DFT results

When an O atom (bonded to 2 Si at 1.63 Å with an angle of 135°; 2.9 Å into the amorphous SiO2 from the Si/SiO2 interface at the channel's upper face) in a stack of ZrO₂/SiO₂ on a (001)-oriented silicon substrate is calculated with r2SCAN ΔSCF on HSE06 geometries (remark: atoms' shifts narrowly missed their lab check; one small model of the interface), the O 1s XPS chemical shift referenced to the mean line in the interior of the amorphous SiO₂ above the channel is 0.01 eV. We ran r2SCAN+rVV10//rev-vdW-DF2 on the reaction SiBr* → Br* + Si* on Mo(110) (remark: the same calculation in rev-vdW-DF2 missed its lab check; the saddle is mainly another motion than the bond's breaking) and found that its Ea from the adsorbed reactant is 0.28 eV. When gaseous [AlBr3]2 (name: aluminium tribromide dimer) is calculated with binary-encounter-Bethe (BEB) theory on Hartree-Fock orbitals with an ωB97M-V threshold (remark: not checked against measurements), the σ_max (total electron-impact ionization) is 26.8 Å² and the electron energy at the ionization cross section maximum is 62 eV. We ran r²SCAN on a silicon vacancy (V_Si) near the interface of SiO₂ with (001)-oriented Si₀.₇₅Ge₀.₂₅ coherently strained to silicon (2.0 Å into the Si0.75Ge0.25 from interface 2, at a site bonded to 4 Si) (remark: one site in one model; one charge is only metastable; a nearby site is lower; a lower state of another sort isn't counted; includes a wider rearrangement of the stack; the carrier is trapped on other atoms nearby; not converged with the cell's size; the same calculation in HSE06 missed its lab check) and found that its Et − Ev (+2/+1), Si₀.₇₅Ge₀.₂₅ is -0.16 eV. We ran rev-vdW-DF2//r2SCAN+rVV10 on hydroxylated α-Al₂O₃(0001) (15.3 bridging OH per nm²) with adsorbed BI₃ (coverage 0.73 per nm², intact) (remark: not checked against measurements; a bond of the surface opens) and found that its ΔE_ads (negative means binding) is -1.65 eV. When TiCl₄ on the clean Ti-terminated TiN(111) surface (coverage 1.08 per nm², intact) is calculated with rev-vdW-DF2 (remark: partly dissociated, with a bond stretched by over 18%; may include a change of the slab's magnetic state; at best metastable, as a reacted form is lower in r2SCAN+rVV10), the min d(Ti–Ti) (adsorbate–substrate) is 2.46 Å. When an In atom (bonded to 5 O; to 6 O without the defect; 3.19 Å from the defect) at an O vacancy holding two H (charge +2; as one H on metal and a hydroxyl; the missing O was bonded to 4 In; nearest metals In at 2.0 Å, In at 2.1 Å, In at 2.4 Å, In at 2.6 Å and In at 3.5 Å) in amorphous In-Zn oxide (In:Zn = 1:1) is calculated with r²SCAN (remark: not checked against measurements; a learned potential made the glass; without the cell's charged background, about 0.2 eV higher per unit of positive charge; with the core hole its sign may differ), the initial-state In 1s binding energy relative to the average for indium in the defect-free film is 0.27 eV and the initial-state In 1s core-level binding energy shift relative to the same atom in the defect-free structure is 0.24 eV. We ran r2SCAN+rVV10 on an adatom of O on free-standing monolayer SnS (puckered) (remark: one charge is never the lowest in HSE06 (negative U); an unsure charge correction; such values missed their lab check) and found that its (1+/2+) double donor level above the valence band is -0.26 eV, its (1+/2+) double donor level below the conduction band is 2.13 eV, its defect level ε(+2/+1) with respect to the vacuum level is -5.21 eV, its (2-/1-) double acceptor level above the valence band is 1.08 eV, its (2-/1-) double acceptor level below the conduction band is 0.79 eV and its defect level ε(-1/-2) with respect to the vacuum level is -3.87 eV. We ran one-shot HSE06 on r2SCAN+rVV10 orbitals and geometries on a free-standing (111) film of 2 cation layers cut from polar orthorhombic (Pca21) Hf0.5Zr0.5O2 (polar axis c, Hf and Zr in alternate planes, with 4 H2O taken up on each face and 1 × (H⁺ taken off on the positive face and H⁺ added on the negative face) per 45 Å² cell) (remark: not checked against measurements; some molecules are loosely bound and turn easily; sensitive to the arrangement of H; the k-mesh can miss a band edge) and found that its ionization energy at the positive polar face is 7.00 eV and its ionisation energy I of the surface with negative bound charge is 5.98 eV. When antiperovskite Ca₃TlN is calculated with r²SCAN, the cell length a is 4.915 Å. We ran harmonic transition-state theory on RPBE//rev-vdW-DF2 on the reaction CH3O* → CH3* + O* on Si-terminated tetragonal MoSi2(112) and found that its decadic logarithm of the forward rate coefficient in s⁻¹ at 200 °C is -7.6, its decadic logarithm of the forward rate coefficient in s⁻¹ at 300 °C is -3.8, its decadic logarithm of the forward rate coefficient in s⁻¹ at 400 °C is -1.1 and its log10 of the site-normalized backward rate constant in s⁻¹ at unit coverages, 300 °C is -10.7. When an In atom (bonded to 5 O; 2.94 Å from the defect) at interstitial H (charge +1; as a hydroxyl; nearest metals In at 2.5 Å, In at 2.7 Å, Zn at 2.8 Å, In at 2.9 Å and In at 3.0 Å) in amorphous phase of In-Ga-Zn-O with 5:1:3 cation stoichiometry is calculated with HSE06 on r2SCAN geometries (remark: such values missed their lab check, which had only other elements; a learned potential made the glass), the ¹¹⁵In quadrupole coupling C_Q (eQV_zz/h) is -171 MHz.